Simulation summary

## hydroxylated α-cristobalite SiO2(101) (single silanols, 4.9 OH/nm²), band of the bend of OH bonded to Si (mixed with the Si-O stretch of OH bonded to Si; motion of the slab's own bonds; the higher in wavenumber of 2 such; one mode per cell) at the reacting site after the step O-HfCl3* + H2O → O-HfCl2(OH)* + HCl (earlier: HfCl4 binds at O-H and loses Cl as HCl), computational cell 1.6 nm² in area
r2SCAN+rVV10 results
remark: the product may have lower forms
participation of the named motion in the band: 33 %